Simulation summary

Within HSE06 with spin-orbit coupling where it matters, at 300 K, Sr2PdO3 (space group Immm) is found to have a conduction-band DOS effective mass from HSE06 of 2.20 m_e. Ni3RhSi2 (space group Pmc21) was studied in r²SCAN, where its shear elastic modulus equals 79 GPa and its Young modulus equals 211 GPa. Within r2SCAN+rVV10, CrO2F2 (space group P21/c, no. 14) is found to have a shear elastic modulus of 16 GPa and a Young modulus of 38 GPa. Sr2Ga2GeO7 (space group P-421m, no. 113) was studied in r2SCAN+rVV10, where its theoretical band gap equals 3.62 eV. Ti8Si(101) (space group I4/mmm, no. 139) was studied in r²SCAN, where its surface formation energy equals 2.11 J/m². Within HSE06+D3, YBiTe3 (space group R3m) is found to have a theoretical direct band gap of 1.25 eV, a theoretical energy gap including spin-orbit interaction of 0.07 eV, a ρ_calc of 7.06 g/cm³ and an E_hull (compound itself excluded from the hull) of 41 meV/atom. As measured, YBiTe3 (Bi2Te2S type, R-3m) has a density of 6.78 g/cm³ (directly measured density). Mg3HfRh4(112) (space group P4/mmm, no. 123) was studied in r²SCAN, where its surface formation energy equals 1.87 J/m². PtIn7Se20(110) (space group P1, no. 1) was studied in r2SCAN+rVV10, where its surface formation energy equals 0.21 J/m². Within r²SCAN, Ti10Ga3Sb3 (space group Fmm2, no. 42) is found to have a maximum local magnetic moment of 0.38 μ_B, a magnetisation μ0M of 0.00 T, an absolute spin polarisation at the Fermi level of 0.00 % and an energetic preference for ferromagnetism over the lowest-lying alternative ordering of -11 meV per magnetic atom. Zn32O15Se16S (space group I-4, no. 82) was studied in r2SCANh, where its theoretical band gap equals 1.66 eV. Within r2SCAN with the RPA's correction, Pd2Be (space group I4/mmm, no. 139) is found to have an average E_f of a set of vacancies after RPA correction of 1.56 eV. SrCeIr4Ge4(103) (space group P4/mmm, no. 123) was studied in r²SCAN, where its surface formation energy equals 1.18 J/m².